DFT results

monoclinic InGaZnO4 in P2/m, No. 10, vacancy–Si complex (V(In)–Si(Ga)), ordered cation sublattice, most stable configuration taken separately for each charge state by DD-r2SCAN (remark: the supercell may bias an open shell's anisotropy; not checked against measurements) → slope of the formation energy with tensile biaxial strain in the (001) plane (charge -1, Fermi level at the valence band top) 145 meV/%, slope of the formation energy with tensile strain under uniaxial stress along [100] (charge -1, Fermi level at the valence band top) 46 meV/%
ordinary-density a-SiO2 constructed with a bond-switching algorithm, one H2 molecule, lowest-energy solute site in one amorphous cell, centred 2.83 Å from the nearest atom of the solute-free host, minimum solute–host separation r(H–O) = 2.53 Å by r2SCAN on r2SCAN+rVV10 geometries (remark: not checked against measurements; the glass is a bond-switching model) → solution energy (from the free gas, negative if bound) -0.03 eV